DFT results

When In2SnTe3 (space group I4/mmm) is calculated with Eliashberg theory (on r2SCAN's linear response, with PBEsol's spin-orbit correction), the λ⟨ω²⟩ (r2SCAN, with any SOC correction) is 55 meV² and the logarithmic moment ω_log of the Eliashberg spectral function at the r2SCAN level, after any spin-orbit correction is 7.8 meV.
When Ag5Ni2V3O12 (space group C2) is calculated with r2SCAN+U, the ρ_calc is 5.43 g/cc.
When Zr3NiAl2N (space group Fd-3m) (spin-orbit: if heavy) is calculated with phonons alone in r2SCAN, at 300 K, the ρph(300 K) from r2SCAN with any SOC correction is 75.75 μΩ·cm and the r2SCAN electron mean free path at room temperature, including any spin-orbit correction is 7.3 nm.
When Hf6CCl12 (space group R-3) is calculated with r2SCAN, the atomic volume is 22.6 A^3/atom.
We ran linear response in PBEsol on Sc6O5N (space group P-3m1) and found that its electron-phonon coupling parameter λel-ph is 0.67.
When CuNi3O4 (100) (space group Cmmm) is calculated with r2SCAN+U, the surface energy σ is 0.90 J m⁻².
When MnTiN2 (space group I-42d) is calculated with r2SCAN, the magnetic moment is 0.00 μB per atom.
We ran r2SCAN+rVV10 on Y3AlTe6 (space group Cmc2_1) and found that its magnetic moment is 0.00 μB per atom.
We ran r2SCAN on Sc6Sn2O (20-21) (space group P-3m1) and found that its surface energy σ is 1.15 J m⁻².
When Ba3AlO4F (space group I4/mcm) is calculated with r2SCAN, the electronic contribution to the dielectric constant is 3.50, the lowest optical phonon frequency at Γ is 35 1/cm and the highest zone-centre phonon wavenumber with the longitudinal-optical (LO) correction is 771 1/cm.
When BiScO3 (space group R3c) is calculated with r2SCAN, the largest principal value of the r2SCAN BTE lattice thermal conductivity tensor at room temperature is 3.50 W/(m·K).
When PbHfO4 (space group Cmmm) is calculated with r2SCAN, the modulus of rigidity (G) is 79 GPa and the elastic modulus (E) is 206 GPa.